With DLPNO-CCSD(T)/CBS//B3LYP-D4 plus ωB97M-V/SMD solvation, we obtain for the aqueous cleavage of the Si-Si bond of SiH3-SiH3 (a cluster model of silicon) by HF (4 further explicit waters, etchant at 1 mol/L, associative path) (remark: this method missed its lab check; a structure keeps a stray imaginary mode) a G_rel(TS2) for Si-Si scission and H transfer (T = 25 °C, isolated reactants = 0) of 109.3 kJ mol⁻¹.